Calculated properties

With ωB97M-V/SMD//B3LYP-D4, we obtain for the aqueous cleavage of the Si-O bond of Si(OH)3-OAs(OH)2 (a cluster model of arsenic-doped oxide) by two HF (3 further explicit waters, etchant at 1 mol/L, its parts already together, associative path) (remark: this method missed its lab check) an electronic energy of the post-reactive complex measured from the reactants at infinite separation of -69.5 kJ mol⁻¹.
With ωB97M-V/SMD//B3LYP-D4, we obtain for the Ge–Ge bond-breaking reaction of N(CH3)4⁺/OH⁻ with Ge(OH)3-GeH3, a cluster model for germanium, in water (3 further explicit waters, etchant at 1 mol/L, its parts already together, associative path) (remark: this method missed its lab check) an electronic energy of the post-reactive complex measured from the reactants at infinite separation of -66.3 kJ mol⁻¹.
With ωB97M-V/SMD//B3LYP-D4, we obtain for Si–Si bond rupture in aqueous medium with F⁻ as the etching species (silicon represented by the cluster SiF3–SiH(SiH3)2) (3 further explicit waters, etchant at 1 mol/L, associative path) (remark: this method missed its lab check) an electronic energy of the post-reactive complex measured from the reactants at infinite separation of -197.9 kJ mol⁻¹.
Calculations on F⁻-induced Si–Ge bond scission in the SiGe model cluster Si(OH)3-Ge(GeH3)3 in water (3 further explicit waters, etchant at 1 mol/L, associative path) with ωB97M-V/SMD//B3LYP-D4 (remark: this method missed its lab check) yield an electronic energy of the post-reactive complex measured from the reactants at infinite separation of -130.3 kJ mol⁻¹.
With ωB97M-V/SMD//B3LYP-D4, we obtain for the aqueous cleavage of the Si-C bond of SiF3-CH2NH2 (a cluster model of a low-k film, as made or after a plasma) by water (3 further explicit waters, in pure water, associative path) (remark: this method missed its lab check) an electronic energy of the post-reactive complex measured from the reactants at infinite separation of -221.8 kJ mol⁻¹.
With ωB97M-V/SMD//B3LYP-D4, we obtain for Si–N bond cleavage by F⁻ in the silicon nitride cluster model Si(NH2)2(OH)-NHSiH3 in aqueous solution (4 further explicit waters, etchant at 1 mol/L, associative path) (remark: this method missed its lab check) an electronic energy of the post-reactive complex measured from the reactants at infinite separation of -64.3 kJ mol⁻¹.
Calculations on Si-Si bond oxidation by peracetic acid in water (Si cluster model Si(OH)3-Si(SiH3)3) (3 further explicit waters, etchant at 1 mol/L, multistep oxidation) with ωB97M-V/SMD//B3LYP-D4 (remark: this method missed its lab check) yield an electronic energy of the post-reactive complex measured from the reactants at infinite separation of -570.6 kJ mol⁻¹.
With ωB97M-V/SMD//B3LYP-D4, we obtain for NH3-mediated hydrolytic cleavage of the Si–Si bond of the silicon model cluster SiF3-SiH3 in water (3 further explicit waters, etchant at 1 mol/L, associative path) (remark: this method missed its lab check) an electronic energy of the post-reactive complex measured from the reactants at infinite separation of -213.7 kJ mol⁻¹.
Calculations on the aqueous cleavage of the Ga-O bond of [Ga(OH)3-OSi(OH)3]⁻ (a cluster model of a silicate of Ga) by F⁻ (3 further explicit waters, etchant at 1 mol/L, a path on which the metal first binds the new group) with ωB97M-V/SMD//B3LYP-D4 (remark: this method missed its lab check; continuum solvation is poor at so high a charge; includes the metal's uptake of water; the metal may hold too few waters; forms with a further bridge, which can be much lower, were left out) yield an electronic energy of the post-reactive complex measured from the reactants at infinite separation of -40.3 kJ mol⁻¹.
With ωB97M-V/SMD//B3LYP-D4, we obtain for the aqueous reaction of OH⁻ and N(CH3)4⁺ with Si(NH2)2(OH)-NH2 (a model cluster for Si3N4) that breaks the Si–N bond (3 further explicit waters, etchant at 1 mol/L, its parts already together, associative path) (remark: this method missed its lab check) an electronic energy of the post-reactive complex measured from the reactants at infinite separation of -111.0 kJ mol⁻¹.
Calculations on the aqueous cleavage of the Si-O bond of Si(CH3)(OH)2-OSi(OH)3 (a cluster model of a low-k organosilicate) by H2F3⁻ (3 further explicit waters, etchant at 1 mol/L, associative path) with ωB97M-V/SMD//B3LYP-D4 (remark: this method missed its lab check) yield an electronic energy of the post-reactive complex measured from the reactants at infinite separation of -82.2 kJ mol⁻¹.